First-principles data

r²SCAN gives the neutral point defect V_Nb (site 1 of 3) in Nb5Ir4Zn (No. 123) (40-atom host supercell) a density of states N(E) averaged over approximately EF ± 0.4 eV of 0.702 states/eV per atom.
PBEsol predicts that the (110) surface of TiVCrMn (No. 99) (8.2 Å thick layer) has a WF of 4.7 eV.